Calculated properties

According to r2SCAN+rVV10, Cmcm FeAl6(001) on Fm-3m LiH(100) (remark: this method failed a lab check: work of separation) has a work of separation per unit area of 0.550 J/m².